Computed values

compound  symmetry  system  method  result
LaRh  Pm-3m  -  r2SCAN+rVV10  total magnetic moment per atom 0.00 μ_B/atom
AlZrTe  I4/mmm  -  r2SCAN+rVV10  calculated bandgap energy 0.00 eV
potassium bromide (KBr)  Pm-3m  -  r²SCAN  total magnetic moment per atom 0.00 μ_B/atom
Sn2OIF  Cmme  -  r2SCAN+rVV10  crystal density 6.09 g cm⁻³; energy relative to the most stable decomposition products 39 meV per atom; crystal binding energy relative to isolated atoms 3.87 eV/atom
ordered ThGe0.5Si1.5  Imm2  (103) face  r2SCAN+rVV10  surface energy 1.02 J/m^2
−2% strained Pd(111) at 300 °C  -  -  RPBE harmonic vibrations  metal–CO stretching wavenumber at the top site 441 cm-1; C–O stretching wavenumber of CO adsorbed at a top site 2059 cm-1
Y2Al2C3  R-3m  -  r²SCAN  volume 13.9 Å^3/atom
ZrIrAl5  P4/mmm  -  r²SCAN  total magnetic moment per atom 0.00 μ_B/atom
spinel zinc gallium oxide  Fd-3m  -  evGW0 from r2SCAN  smallest direct gap from eigenvalue self-consistent GW0 5.53 eV
schafarzikite-type MgSb2O4  -  -  r²SCAN  volume 15.4 Å^3/atom
AcCuGe  P6_3/mmc  (10-12) face  PET-MAD  non-dissociative CH4 adsorption energy for structures optimised and evaluated with a machine-learning interatomic potential -0.47 eV; CH4 dissociation final-state energy E_FS (adjacent fragments, ML potential energies and geometries) -0.49 eV
Mg(cyanogen)(fluoropyrazine)SiF6 at +1.5% strain  -  -  Ours   (rVV10)  PLD 3.66 angstrom; binding energy of CO2 53.4 kJ/mol; binding energy of C2H2 51.7 kJ/mol
LaSnTe3  P4/nmm  -  GGA-PBEsol  crystal density 6.88 g cm⁻³; DOS(E_F) 0.18 per eV per atom
CsAlTiO4  F-43m  -  r²SCAN  crystal density 3.27 g cm⁻³; energy relative to the most stable decomposition products 7 meV per atom; crystal binding energy relative to isolated atoms 5.96 eV/atom
Li4Ba3As4  Immm  -  HSE  calculated bandgap energy 0.51 eV
ordered Cs0.6Li0.4F  I4/mmm  -  DD-r2SCANH with spin-orbit coupling  calculated bandgap energy 10.65 eV
LuTeCl  C2/m  -  vdW-DF-cx  calculated band gap of the free-standing monolayer 1.62 eV
NV⁻ center in 3C-SiC with C at a back site under (−1.3, −2, 0)% strain  -  -  r2SCAN energies of spin-polarised determinants  singlet–triplet gap (E_S − E_T) 0.12 eV
LaZrOs4  P6_3mc  -  GGA-PBE  total magnetic moment per atom 0.00 μ_B/atom
CrBe3  Pm-3m  (110) surface, no spin  GGA-PBE  surface energy 3.53 J/m^2
LaPd3Al2  P6/mmm  -  r²SCAN  energy relative to the most stable decomposition products 15 meV per atom; DOS(E_F) 0.50 per eV per atom
CsRu2As2  I4/mmm  (001) face  r2SCAN+rVV10  surface energy 0.49 J/m^2
ZrNb  Pm-3m  -  r²SCAN  total magnetic moment per atom 0.00 μ_B/atom
TlBiO2  P2/c  -  r2SCAN+rVV10  ΔH_f -1.08 eV/atom
CsRu2P2  P4/mmm  (112) face  r2SCAN+rVV10  surface energy 0.41 J/m^2
BeZr6I12  R-3  -  r2SCAN+rVV10  volume 32.8 Å^3/atom
Cs2Ag2GeS4  P2/c  -  r²SCAN  calculated minimum direct energy gap 2.46 eV
CaAl2ThO6  R32  -  DD-r2SCANH with spin-orbit coupling  DD-r²SCANH direct–fundamental gap difference E_g,dir − E_g 0.00 eV
BaPd3  P63/mmc  -  a learned potential, on a structure that the potential relaxed and DFT didn't  V_MLIP (MLIP-relaxed geometry, not DFT-relaxed) 20.57 Å^3/atom; formation energy from a machine-learning potential on its own relaxed structure without DFT relaxation -0.298 eV/atom; energy relative to competing phases from a machine-learning potential, on a geometry optimized with the potential but not with DFT 214 meV per atom
lithium bisulfide (LiHS)  P4/nmm  (102) face  r2SCAN+rVV10  surface energy 0.22 J/m^2
TiSnO4  Cmmm  -  r2SCAN+rVV10, averaged at 300 K  avg. m_h* 1.70 m_e
La2Ir3Al  R-3m  -  GGA-PBE  volume 19.4 Å^3/atom